crystal & system & theory & remark & result \\
\hline
amorphous In2O3 & reaction In-O + HF → In-F + H-O of one molecule with one In-O bond, at one 2.05 Å bond picked for a low product, with the attacked In bonded to 5 O, and the leaving O to 3 In at angles of 100° and 141° to the bond & PBE0-D3(BJ) on r²SCAN+rVV10 geometries & a learned potential made the glass; the molecule falls apart with no barrier; the attacked bond doesn't fully break & calculated HOMO–LUMO gap of the product cell at Γ 2.78 eV \\
amorphous SiOₓ with x = 1.5 (modelled as Si44O66) & reaction Si-Si + HF → Si-F + H-Si of one molecule with one Si-Si bond, at one 2.33 Å bond picked for a low transition state, with the attacked Si bonded to 2 O and 2 Si, and the leaving Si to 2 O and 2 Si at angles of 101°, 111° and 122° to the bond & r²SCAN+rVV10 & the glass is a bond-switching model; the highest of 2 saddles & calculated Eg (Γ point, TS) 2.84 eV \\
a-HfO₂ & reaction Hf-O + NH3 → Hf-NH2 + H-O of one molecule with one Hf-O bond, attack on Hf bonded to 6 O, cleaving one typical 2.25 Å bond to O that links 3 Hf, at 106° and 140° to that bond & r²SCAN+rVV10 & a learned potential made the glass; the attacked bond doesn't fully break & calculated Eg (Γ point, TS) 4.22 eV; calculated HOMO–LUMO gap of the product cell at Γ 4.02 eV \\
a-InGaZnO₄ & reaction Ga-O + HF → Ga-F + H-O of one molecule with one Ga-O bond, one reaction site chosen for a low transition state: 2 Å bond, attacked Ga 5-fold coordinated by O, leaving O linked to 2 Ga and 2 In, making angles of 93°, 100° and 121° with the bond & PBE0-D3(BJ) on r²SCAN+rVV10 geometries & a learned potential made the glass & calculated Γ-point band gap of the cell before the molecule is introduced 3.34 eV \\
amorphous Hf2Si2O5N2 & reaction Si-N + H2O → Si-OH + H-N of one molecule with one Si-N bond, at one 1.69 Å bond picked for a low transition state, with the attacked Si bonded to 3 O and 1 N, and the leaving N to 1 Si and 3 Hf at angles of 95°, 97° and 138° to the bond & r²SCAN+rVV10 & a learned potential made the glass & calculated Γ-point band gap of the cell before the molecule is introduced 3.23 eV; calculated Γ-point band gap of the supercell in the pre-reaction complex 3.25 eV \\
a-HfSiO₄ & reaction Hf-O + HCl → Hf-Cl + H-O of one molecule with one Hf-O bond, attack at the Hf of one HfO7 unit, on a typical 2.16 Å bond whose leaving O is linked to 1 Si and 2 Hf at 91° and 137° to it & PBE0-D3(BJ) on r²SCAN+rVV10 geometries & a learned potential made the glass; the attacked bond doesn't fully break & calculated Eg (Γ point, TS) 6.75 eV; calculated HOMO–LUMO gap of the product cell at Γ 6.70 eV \\
hydrogenated amorphous SiCN with 39 atomic percent hydrogen (simulated as Si₃₆N₂₂C₂₈H₅₄) & reaction Si-CH3 + HBr → Si-Br + CH4 of one molecule with one Si-CH3 bond, at a typical Si–C linkage of 1.86 Å, target Si bonded to 2 N and 2 C, leaving C to 3 H and 1 Si, with Si–C–X angles of 110°, 110° and 113° & r²SCAN+rVV10 & the glass is a bond-switching model & calculated Γ-point band gap of the cell before the molecule is introduced 4.08 eV; calculated Γ-point band gap of the supercell in the pre-reaction complex 4.04 eV; calculated HOMO–LUMO gap of the product cell at Γ 4.07 eV \\
SiO₂ glass with six Si atoms per OH group (represented by Si₃₆O₇₅H₆) & reaction Si-OH + HF → Si-F + H2O of one molecule with one Si-OH bond, for a representative 1.61 Å bond between the Si under attack (bound to 4 O) and the leaving-group O (bound to 1 H and 1 Si, bond angle 124°) & PBE0-D3(BJ) on r²SCAN+rVV10 geometries & the glass is a bond-switching model; the highest of 2 saddles & calculated Eg (Γ point, TS) 8.18 eV \\